Simulation summary

Pt(111)/monoclinic HfO2(010)/Pt(111) stack, Pt atom (bonded to 1 F at 2.24 Å and 9 Pt at 2.65 to 3.02 Å; bonded to the added F; 0.3 Å into the electrode from the electrode's outer plane) at interstitial F (1.9 Å into the monoclinic HfO2(010) from the electrode's outer plane) in a stack | PBEsol ΔSCF on r2SCAN geometries (remark: atoms' shifts narrowly missed their lab check; one small model of the interface) | core-level Pt 4f binding-energy shift (relative to the same atom without the defect): 0.10 eV | initial-state part of the Pt 4f shift (relative to the same atom without the defect): 0.38 eV | final-state (screening) part of the Pt 4f shift (relative to the same atom without the defect): -0.28 eV